silver indium molybdate [P-3m1, No. 164] by DFT-r2SCAN => nearest neighbours (Mo–O) 1.71 Å, nearest neighbours (In–O) 2.13 Å, nearest neighbours (Ag–O) 2.55 Å
SrCu3O4 [Cmmm, No. 65] by DFT-r2SCAN => calculated least direct gap 1.09 eV
BaAuAlSn2 [I4mm] by DFT-r2SCAN => states at the Fermi level 0.35 per eV per atom
CaRh2Ge2 [P4/nmm] by DFT-r2SCAN => mean Bader basin volume (Ca) 13.3 Å³, mean Bader basin volume (Rh) 20.9 Å³, mean Bader basin volume (Ge) 17.0 Å³
SrCaRh2Zn [Imm2, No. 44] by DFT-r2SCAN => shear modulus 28.5 GPa, Young's modulus 75.7 GPa, Poisson ratio 0.33, density 6.24 g/cm³, hydrostatic bulk modulus 72.8 GPa, universal anisotropy index 0.75
CdZnTe2 [I-42d, No. 122] by r²SCAN+rVV10 shifted to the HSE06 gap => refractive index at 589 nm (across c) 3.08, refractive index at 589 nm (along c) 3.06
FeCo7 [P4/mmm, No. 123] by DFT-r2SCAN => volume 10.9 Å³ per atom
BaHf(BO3)2 [R-3c] by DFT-r2SCAN => shear modulus 38.0 GPa, Young's modulus 101 GPa, Poisson ratio 0.33, density 5.53 g/cm³, hydrostatic bulk modulus 87.2 GPa, universal anisotropy index 3.7
Ra3SrCa2W2O12 [R3] by DFT-r2SCAN => electrons per atom (filled shells, W 5d) 3.1, band centre from the valence band top (filled shells, W 5d) -3.75 eV, electrons per atom (filled shells, O 2p) 5.1, band centre from the valence band top (filled shells, O 2p) -1.73 eV
LaAu2Sb [Pmmn, No. 59] by DFT-r2SCAN => width of hyperbolic range 0.00 eV, mean interband ε2 from 800 to 2500 nm 37
CsSrNbO4 [P21/m, No. 11] by DFT-HSE06 => calculated band gap 5.67 eV
La3NiPt8 [Cm, No. 8] by DFT-r2SCAN => formation energy -0.92 eV per atom
NiZrSnS3 [Cmcm, No. 63], Mössbauer hyperfine parameters of 119Sn by r²SCAN+rVV10 => isomer shift against CaSnO3 or SnO2 (Sn) 3.55 mm/s, quadrupole splitting (Sn) 1.76 mm/s, field gradient Vzz (Sn) -18.9 ×10²¹ V/m², field gradient's asymmetry (Sn) 0.88
TlGdAgTe3 [Cmcm] by r²SCAN+rVV10 => states at the Fermi level per eV per atom of its element (Te 5p) 0.77
Cs4Y3USe8 [R-3m] by r²SCAN+rVV10 => field gradient Vzz (Y) 1.57 ×10²¹ V/m², field gradient's asymmetry (Y) 0.28
Ba2Ag3In5 [P-4m2, No. 115] by DFT-r2SCAN => states at the Fermi level per eV per atom of its element (Ba 5d) 0.52, states at the Fermi level per eV per atom of its element (Ag 4d) 0.050, states at the Fermi level per eV per atom of its element (In 5s) 0.072, states at the Fermi level per eV per atom of its element (In 5p) 0.47